Simulation summary

| compound | space group | system | functional | mean outward shift of the defect site's first shell of neighbours [Å] | largest shift of a host atom [Å] |
|---|---|---|---|---|---|
| WNbS₂Se₂ | P3m1 | neutral V_S defect (next to 3 W), 24-site supercell | PBE+D3(BJ) | -0.035 | 0.041 |
| Sn₃GeO₈ | Pmmm | neutral V_Sn defect (site 3 of 3), 24-site supercell | DFT (PBEsol) | 0.024 | 0.051 |
| PtSeTe | P3m1 | neutral V_Se defect, 27-site supercell | DFT (PBEsol) | 0.105 | 0.220 |
| tetragonal rutile SnO₂ | - | neutral V_O defect, 24-site supercell | DFT (PBE) | -0.046 | 0.075 |